YbAgF₄ in I4/mcm, tetragonal / r2SCAN / ΔH_f: -3.1 eV/atom
Eu₂BrClF₂ in P4mm, tetragonal / r2SCAN / distance to the convex hull: 6 meV per atom / cohesion energy: 4.84 eV/atom / density: 6.16 g/cm^3
RbK₃Mo₂O₈ in P3̄m1, trigonal / r2SCAN with spin–orbit coupling / spin splitting of the valence band: 0.00 meV / spin-splitting parameter α of the valence band: 0.00 eV Å / magnitude of the conduction-band spin splitting: 0.00 meV / spin-splitting parameter α of the conduction band: 0.00 eV Å
Sc₂At₂Cl in C2/m, monoclinic / r2SCAN+rVV10 (remark: One compound that might be among its lowest competing phases, Sc12At25 (structure by analogy, space group P-1, with 74 atoms in its primitive cell), went uncalculated, so the energy above the hull may be too low) / distance to the convex hull: 9 meV per atom
SrIrPdGaSn in P4/nmm, tetragonal / r2SCAN / ρλ figure of merit along the worst transport axis: 26.5 ×10⁻¹⁶ Ω m²
SrScZn₄ in P6/mmm, hexagonal / r2SCAN / Sc quadrupolar coupling magnitude: 5.11 MHz / highest pure quadrupole resonance frequency of scandium: 1.10 MHz / EFG V_zz (Zn): 6.25 ×10²¹ V/m² / zinc electric field gradient (EFG) asymmetry parameter: 0.00 / Zn quadrupolar coupling magnitude: 18.4 MHz / highest pure quadrupole resonance frequency of zinc: 5.53 MHz
Bi₂VO₅ in Ama2, orthorhombic / r2SCAN+U / mean Bader basin volume V_Bader of Bi: 18.4 Å3 / mean Bader basin volume V_Bader of V: 8.5 Å3 / mean Bader basin volume V_Bader of O: 13.4 Å3
SmNi₉In₂ in P4/mbm, tetragonal / r2SCAN / In 5p electron count per atom (filled states): 2.5 / occupied In 5p band centre relative to E_F: -3.92 eV
Ba3CaGe2O8 in P-3m1 / r2SCAN / compression modulus: 84 GPa
La₉Mg₅Ni₄ in P4/mmm, tetragonal / r2SCAN / EFG V_zz (Ni): -4.80 ×10²¹ V/m² / nickel electric field gradient (EFG) asymmetry parameter: 0.08 / Ni quadrupolar coupling magnitude: 18.8 MHz / highest pure quadrupole resonance frequency of nickel: 9.42 MHz
La₂RuGa₁₂ in P4/nbm, tetragonal / r2SCAN / shortest Ga–Ga bond length: 2.46 Å / shortest Ru–Ga bond length: 2.53 Å / shortest La–Ga bond length: 3.17 Å
La6BiAs4 in Cmcm / r2SCAN+rVV10 / mean Bader basin volume V_Bader of La: 26.1 Å3 / mean Bader basin volume V_Bader of Bi: 49.9 Å3 / mean Bader basin volume V_Bader of As: 35.6 Å3
Fe₂Ge in Pnma, orthorhombic / r2SCAN / compression modulus: 111 GPa
A-site-ordered perovskite DyCu₃Fe₄O₁₂ / r2SCAN+U / iron electric field gradient (EFG) asymmetry parameter: 0.00 / EFG V_zz (O): 8.30 ×10²¹ V/m² / oxygen electric field gradient (EFG) asymmetry parameter: 0.95 / O quadrupolar coupling magnitude: 5.14 MHz / highest pure quadrupole resonance frequency of oxygen: 1.37 MHz
Li₅SnAs₃ in C2/c, monoclinic / r2SCAN / ΔH_f: -0.6 eV/atom
Mg2ZrTaN4 in P2/m / r2SCAN / compression modulus: 211 GPa